Computed values

bare α-Al2O3(0001), recoil ejection of Al from the surface, kick along the outward normal to the Al atom, which has 3 Al-O bonds to the surface and is outermost, 1.37 nm² cell at 0 K
functional: HSE06 on r2SCAN geometries
remark: not checked against measurements
frozen-atom removal energy (to take neutral Al far away with every atom frozen): 14.15 eV

Hdmap adsorbed on Cu(111), Hdmap: 1-dimethylamino-2-propanol
functional: detailed balance with unit sticking on rev-vdW-DF2
remark: this method missed its lab check on binding energies
log10 of the desorption rate constant in s⁻¹ (200 °C): 9.6
log10 of the desorption rate constant in s⁻¹ (300 °C): 10.9
log10 of the desorption rate constant in s⁻¹ (400 °C): 11.8

the aqueous cleavage of the Ge-H bond of GeH(SiH3)F-H (a cluster model of SiGe) by OH⁻, 3 further explicit waters, etchant at 1 mol/L, associative path
functional: LC-ωPBE-D3(BJ)/SMD//B3LYP-D4
remark: this method missed its lab check; no saddle was found, so a constrained structure stands in for it; in ωB97M-V/SMD it lies below a neighboring minimum, so is no barrier from that side
Gibbs energy of the second transition state relative to the separated reactants (Ge-H breaks, 25 °C): 90.7 kJ/mol

gaseous BF3(NHMe2), name: (dimethylamine)trifluoroboron
functional: binary-encounter-Bethe (BEB) theory on Hartree-Fock orbitals with an ωB97M-V threshold
remark: not checked against measurements; its ionization threshold is unsure
total electron-impact ionization cross section at 200 eV: 9.84 Å²
total electron-impact ionization cross section at 500 eV: 6.26 Å²
total electron-impact ionization cross section at 1000 eV: 3.93 Å²

Si(100)-(2×1), with one OH and one H on each dimer, and every OH on the same side of the row, after replacing 0.8 OH per nm² by F, 1.18 nm² cell
functional: r2SCAN+rVV10
mean Bader charge before the modification (surface Si bonded to 1 F of the added atoms): 0.88 e
mean Bader charge after the modification (surface Si bonded to 1 F of the added atoms): 0.78 e
mean length of the intact back bonds to Si before the modification (surface Si bonded to 1 F of the added atoms): 2.380 Å
mean length of the intact back bonds to Si after the modification (surface Si bonded to 1 F of the added atoms): 2.376 Å

the reaction SiClN(CH3)2* → N(CH3)2* + SiCl* on Si-terminated NiSi2(111)
functional: harmonic transition-state theory on rev-vdW-DF2
remark: this method missed its lab check on barriers
log10 of the forward rate constant in s⁻¹ (200 °C): 9.8
log10 of the forward rate constant in s⁻¹ (300 °C): 10.5
log10 of the forward rate constant in s⁻¹ (400 °C): 11.0
log10 of the backward rate constant in s⁻¹ (300 °C, per site at unit coverages): 10.8

initially bare monoclinic ZrO2(-111), after adsorbing 6.8 HCl per nm², 1.33 nm² cell
functional: r2SCAN+rVV10
remark: a rebuilt layer, which a real surface needn't reach; from a provisional projection
mean ICOHP of the intact back bonds to Zr before the modification (surface O bonded to 1 H of the added atoms): -3.96 eV
mean ICOHP of the intact back bonds to Zr after the modification (surface O bonded to 1 H of the added atoms): -3.03 eV

hydrogenated amorphous silicon carbonitride (SiCN:H) with 39% H (modelled as Si36N22C28H54), reaction Si-N + H2 → Si-H + H-N of one molecule with one Si-N bond, at the bond with the lowest transition state found
functional: r2SCAN+rVV10
remark: barely checked against measurements; the glass is a bond-switching model; probably about 0.2 eV too low, to judge by coupled cluster on molecules; the attacked bond doesn't fully break
activation barrier (from the molecule's lowest state beside the bond): 1.68 eV

Σ9 (111)/(-1-15)[1-10] asymmetric tilt grain boundary in rock-salt TiC
functional: GGA-PBEsol
remark: not checked against measurements
work of separation: 4.16 J/m²

gas-phase oxidative addition of N2H4 to MoCl4 to form Mo(NH2)2Cl4
functional: ωB97X-D3(BJ)
transition-state entropy at 298 K and 1 bar (relative to the separated reactants, triplet path, step 2 of 2): -174.0 J/(mol K)
zero-point contribution to the transition-state enthalpy (relative to the separated reactants, triplet path, step 2 of 2): -1.4 kJ/mol

MoOCl4 on clean RuAl(110), adsorbed as the whole molecule, 1.00 per square nanometre
functional: rev-vdW-DF2
remark: at best metastable, as a reacted form is lower in r2SCAN+rVV10
shortest bond from adsorbate Mo to surface Ru: 2.77 Å

amorphous Si3N4 with 4.3 NH2 and 4.3 NH per nm², carrying the product of N-H* + MoOF4 → N-MoOF3* + HF, reaction MoOF3* + H2 → MoHF3(OH)*, 1.16 nm² cell, gas at 10 Pa
functional: transition-state theory on optB88-vdW//r2SCAN+rVV10
remark: not checked against measurements; its edge-sharing tetrahedra may be unusually reactive; one patch of a glass that a learned potential made; the product can fall back, so it assumes a further step that takes 1 s; the slab has a lower form; with estimated vibrations
log10 of the net rate per site in s⁻¹, ignoring competing reactions (150 °C): -26.7
log10 of the net rate per site in s⁻¹, ignoring competing reactions (250 °C): -23.5
log10 of the net rate per site in s⁻¹, ignoring competing reactions (350 °C): -21.4
log10 of the net rate per site in s⁻¹, ignoring competing reactions (450 °C): -19.8

TiB2 (titanium diboride) in P6/mmm, molybdenum diffusion by exchange with a vacancy, replacing titanium, with a titanium-site vacancy as its partner
functional: PBEsol on r2SCAN geometries
remark: the same calculation in r2SCAN missed its lab check; may not be converged with the cell's size
activation energy of diffusion at a fixed vacancy concentration: 7.01 eV

an isolated pair of neutral P and Zr atoms, lowest electronic state found, relative to the separate atoms
functional: scalar-relativistic CCSD(T)
remark: not checked against measurements
interaction energy (2 Å apart): -3.102 eV

rhombohedral yttrium oxyfluoride, titanium interstitial defect (Ti_i)
functional: DD-RSH-CAM
remark: a lower state may be missing; this method missed its lab check on levels
zero phonon line (electron capture at charge +3): 5.07 eV
relaxation energy (electron capture at charge +3): 1.39 eV
mean phonon energy (electron capture at charge +3): 62 meV
lower bound on the Huang Rhys factor (electron capture at charge +3): 22.2
classical barrier to nonradiative capture (electron capture at charge +3): 2.44 eV
emission peak if radiative (electron capture at charge +3): 3.68 eV

CaSi (calcium monosilicide) in Cmcm, chlorine interstitial defect (Cl_i)
functional: PBEsol + defect scattering theory
remark: not checked against measurements
residual resistivity in the dilute limit (averaged over directions): 17.6 μΩ cm per at.%

4-layer WSe2 slab with the stacking sequence AbA BcB AbA BcB, atomic planes listed from the bottom, A/B/C for anions and a/b/c for cations
functional: LDA
remark: not checked against measurements
spacing between the facing atomic planes of layers 1 and 2 (from the bottom): 3.079 Å
spacing between the facing atomic planes of layers 2 and 3 (from the bottom): 3.088 Å
spacing between the facing atomic planes of layers 3 and 4 (from the bottom): 3.082 Å

LaNiPO in P4/nmm, r2SCAN lattice parameters and atomic positions
functional: r2SCAN + Boltzmann transport with a constant relaxation time
remark: this method missed its lab check on Hall coefficients for a constant mean free path; a component's sign depends on the scattering that is assumed; so anisotropic that a polycrystal's value can lie far from the mean; numerically unsure, as it hardly conducts in one direction
ordinary weak-field Hall coefficient at 295 K (negative if electron-like) (field along a): -4.47 ×10⁻¹⁰ m³/C
ordinary weak-field Hall coefficient at 295 K (negative if electron-like) (field along c): -1.07 ×10⁻¹⁰ m³/C
ordinary weak-field Hall coefficient at 295 K (negative if electron-like) (averaged over directions): -3.34 ×10⁻¹⁰ m³/C

Hf-substitutional Cr in freestanding ML 1T-HfS2
functional: rev-vdW-DF2
remark: depends on the cell's size; a lower bound, as the guest's own compounds aren't counted; not checked against measurements
formation energy when neutral (Hf-rich, with Cr from bcc Cr): 3.76 eV
formation energy when neutral (S-rich, with Cr from bcc Cr): -0.96 eV

gas-phase reaction BH2N(CH3)2 → BN(CH3)2 + H2
functional: r2SCAN+rVV10//PBE0-D3(BJ)
remark: the same calculation in ωB97M-V missed its lab check on main-group barriers
activation enthalpy at 298 K (one step): 367.1 kJ/mol

Ge (germanium), aluminum on a lattice site (Al_Ge), defects of charge -1 at 1 × 10²⁰ cm⁻³, no scattering by free electrons or holes
functional: r2SCAN + T-matrix and Boltzmann transport
remark: this method missed its lab check on dopants that give free carriers
mean phonon-defect scattering rate (0.5 THz): 0.010 ns⁻¹
mean phonon-defect scattering rate (1 THz): 0.17 ns⁻¹
mean phonon-defect scattering rate (1.5 THz): 1.2 ns⁻¹
mean phonon-defect scattering rate (2 THz): 9.7 ns⁻¹
mean phonon-defect scattering rate (3 THz): 17 ns⁻¹
mean phonon-defect scattering rate (4 THz): 8.5 ns⁻¹

amorphous InGaZnO4 (cooled at 3 K/ps), Zn atom (bonded to 4 O and 1 H; to 4 O without the defect; 2.24 Å from the defect) at interstitial H (charge -1; as H on metal; nearest metals Zn at 1.6 Å, Ga at 2.0 Å, Zn at 2.2 Å, Zn at 2.8 Å and Ga at 2.9 Å)
functional: r²SCAN
remark: such values missed their lab check; a learned potential made the glass; usually not the lowest form at this charge
quadrupole coupling C_Q of ⁶⁷Zn: 32.7 MHz
field-gradient asymmetry η: 0.86

Sb substituted for Si at the (211) twin boundary of C11b-type MoSi2, solute concentration at the boundary of 1 atom/0.85 nm²
functional: GGA-PBEsol
remark: not checked against measurements
Rice-Wang change in the work of separation per solute atom (negative if embrittling) (solute left where the cleavage finds it): -0.94 eV

Hf0.5Zr0.5O2 + 6.25 at.% Ge (cation basis), orthorhombic Pbca, antipolar, epitaxially strained to the (111) plane of the polar phase at -2% biaxial strain, in its own lowest-energy orientation, single Hf15Zr15Ge2O64 SQS
functional: r²SCAN
remark: not checked against measurements
energy relative to the polar Pca21 film: -2.6 meV per formula unit

α-cristobalite SiO2(101) with 4.9 single silanols per nm², etch step (*O)3Ge(OH) + HCl(g) → (*O)3GeCl + H2O(g) (HCl replacing OH; Ge in place of the reacting Si atom), 1.63 nm² cell
functional: transition-state theory on HSE06-D3(BJ)//r2SCAN+rVV10
remark: r2SCAN+rVV10 missed its lab check on barriers
log10 of the rate of crossing the barrier in s⁻¹ (from the gas at 1 Torr, per free site, 25 °C): -2.2
log10 of the rate of crossing the barrier in s⁻¹ (from the gas at 1 Torr, per free site, 250 °C): -0.4
log10 of the rate of crossing the barrier in s⁻¹ (from the gas at 1 Torr, per free site, 600 °C): 0.6
log10 of the rate constant of crossing the barrier in s⁻¹ (from the adsorbed state, 25 °C): 1.6
log10 of the rate constant of crossing the barrier in s⁻¹ (from the adsorbed state, 250 °C): 6.1
log10 of the rate constant of crossing the barrier in s⁻¹ (from the adsorbed state, 600 °C): 8.5

Al3Sc (scandium trialuminide) in Pm-3m, freestanding 0.61 nm (100) film, thickness 3 atomic layers, two Al-terminated surfaces, T = 300 K, I ∥ [010]
functional: RPBE on rescaled r2SCAN geometries
remark: not checked against measurements
ballistic conductance per width: 5.66 G₀/nm
ballistic conductance per cross-sectional area: 0.707 ×10¹⁵ S/m²
ratio to the bulk's ballistic conductance per area: 1.23
ratio to the bulk's conductivity (at the same constant relaxation time): 0.885

BaSi (barium monosilicide) in Cmcm, r2SCAN-relaxed structure, c < a < b
functional: LAK + Boltzmann transport with a constant relaxation time
remark: the same calculation in r2SCAN missed its lab check on Hall coefficients for a constant mean free path; the mean Hall coefficient's sign depends on the scattering that is assumed; so anisotropic that a polycrystal's value can lie far from the mean
ordinary weak-field Hall coefficient at 295 K (negative if electron-like) (field along a): -46.1 ×10⁻¹⁰ m³/C
ordinary weak-field Hall coefficient at 295 K (negative if electron-like) (field along b): 211 ×10⁻¹⁰ m³/C
ordinary weak-field Hall coefficient at 295 K (negative if electron-like) (field along c): -19.6 ×10⁻¹⁰ m³/C
ordinary weak-field Hall coefficient at 295 K (negative if electron-like) (averaged over directions): 48.5 ×10⁻¹⁰ m³/C

a free-standing (010) film of 8 cation layers cut from non-polar orthorhombic (Pbcn) Hf0.5Zr0.5O2, indexed on a 4.9 × 5.7 × 5.2 Å cell, Hf and Zr in alternate planes, bare
functional: HSE06 on r2SCAN+rVV10 geometries
remark: not checked against measurements; the k-mesh can miss a band edge
electron affinity (from the bulk band edge, face with the higher vacuum level): 2.51 eV
electron affinity (from the bulk band edge, face with the lower vacuum level): 2.05 eV

reaction acac* → CH3C(CH)O* + CH3CO* on Ni/Si-terminated NiSi(111), acac: acetylacetonate
functional: RPBE//rev-vdW-DF2
remark: not checked against measurements
reaction energy (each species adsorbed separately): -0.65 eV

non-crystalline Ga-Zn oxide of metal composition Ga:Zn = 5:1, O atom (neighbours Ga at 1.79 Å (which has 3 O), Ga at 1.82 Å (4 O), Zn at 2.08 Å (5 O); 3.11 Å from the defect) at an O vacancy holding one H (charge 0; as H on metal; the missing O was bonded to 2 Ga and 1 Zn; nearest metals Ga at 1.8 Å, Ga at 2.0 Å, Zn at 2.4 Å, Ga at 3.1 Å and Ga at 3.1 Å)
functional: HSE06 on r2SCAN geometries
remark: a learned potential made the glass; this form is never the stable one in HSE06
net s spin on the atom (in its PAW sphere): 0.002 electrons
net p spin on the atom (in its PAW sphere): 0.059 electrons

gas-phase reaction MoOCl4 + SiH4 → Mo(O)HCl3 + SiH3Cl
functional: transition-state theory on r2SCAN-D4//PBE0-D3(BJ)
remark: not checked against measurements
log10 of the rate per molecule in s⁻¹ under 100 Pa of the co-reactant (200 °C): -6.0
log10 of the rate per molecule in s⁻¹ under 100 Pa of the co-reactant (300 °C): -4.4
log10 of the rate per molecule in s⁻¹ under 100 Pa of the co-reactant (400 °C): -3.3

CHCHCHCHCHC* on Si-terminated TiSi2(021) (C49 phase, cell with a < c < b)
functional: rev-vdW-DF2
remark: this method missed its lab check
formation energy (against CH4(g) and H2(g)): 6.28 eV